First-principles data

Sr₂CaRuO₆ (Fm3̄m, No. 225); PBE; crystallographic density D_x: 4.86 g cm⁻³; E_coh per atom: 5.20 eV per atom; density of states at the Fermi level: 0.54 per eV per atom
Cs2TiAl2As4 (P42/mcm); r2SCAN+rVV10; calculated energy band gap: 0.9 eV
SrCrF₄ (I4/mcm, No. 140); HSE06; ΔH_f: -3.5 eV per atom
Ba2MgF6 (I4/m); r2SCAN0; cell volume per atom: 15 A^3/atom
Y₂ZnO₂Cl₄ (P4̄m2, No. 115); r2SCAN+rVV10; cell volume per atom: 20 A^3/atom
RbRhS₂ (R3̄m, No. 166); PBE; crystallographic density D_x: 4.89 g cm⁻³; ΔE vs. competing phases: -31 meV/atom; E_coh per atom: 3.89 eV per atom
SrGa₂As₂ (P2/m, No. 10); r²SCAN; net spin moment: 0.0 μB/atom
NaFe₂As₂ (Pm, No. 6); r²SCAN; cell volume per atom: 20 A^3/atom
RbAuCl₂ (I4̄2m, No. 121); r2SCAN+rVV10; cell volume per atom: 29 A^3/atom
Cd₃(AsO₄)₂ (cadmium arsenate) (C2, No. 5); r²SCAN; crystallographic density D_x: 5.55 g cm⁻³; ΔE vs. competing phases: 28 meV/atom; E_coh per atom: 3.84 eV per atom
As₄O₉ (R3̄m, No. 166); r2SCANh; cell volume per atom: 11 A^3/atom
Rb2TiO3 (Cmce); r²SCAN; ΔH_f: -2.6 eV per atom